Simulation summary

At the r²SCAN on r²SCAN+rVV10 geometries level, 2H-MoS2 (P63/mmc) with F on 2.08% of the S sites (7.7×10²⁰ cm⁻³) (bulk layered crystal, periodic array of neutral dopants, at the undoped r2SCAN+rVV10 lattice, site symmetry m, no spin-orbit coupling) (remark: not checked against measurements; another form is close in energy, and other methods may prefer it) shows a projection of the CBM state onto F of 0.7 % and a spin splitting at the bottom of the conduction band (E_minority − E_majority) of -0.015 eV.